Task: estimate the DFT-HSE06 result for the (100) surface plane of tetragonal FeCoGa (space group I4mm, #107) (film 5.7 angstroms in thickness) (remark: doubtful).
Answer: spin polarisation of the electronic states near the Fermi level 3.82 %

Q: What does rVV10 give for Te substituting for Se in FeRhSe2 (space group P-4m2) (12.5% Te)?
A: The spin polarisation of the electronic states near the Fermi level is 0.07 %.

Q: What does WC give for cubic BaFeO3 (space group Pm-3m) (remark: doubtful)?
A: The spin polarisation of the electronic states near the Fermi level is -18.34 %.

Q: What does OFR2 give for cubic Ca₆VO₈ (space group Fm3̄m, #225)?
A: The spin polarisation of the electronic states near the Fermi level is 99.97 % and the maximum spin magnetic moment on a single atom is 0.967 μ_B.